Calculated properties

rhombohedral Ba$_{2}$BiSbO$_{6}$ [R$\bar{3}$, No. 148], point defect Zn$_\text{Bi}$, 1/4 substitution
functional: r²SCAN
lattice constant a: 5.988 Å
lattice constant c: 14.61 Å
mean distance from the doped site to its 6 nearest neighbours: 2.206 Å
change in volume per atom: -3.790 %

monoclinic Sn$_{3}$O$_{4}$ [P2$_{1}$/c, No. 14], point defect Pt$_\text{Sn}$ (6-fold site), 1/12 substitution
functional: r2SCAN+rVV10
lattice constant a: 8.152 Å
lattice constant b: 4.821 Å
lattice constant c: 5.708 Å
mean distance from the doped site to its 6 nearest neighbours: 2.018 Å
change in volume per atom: -1.179 %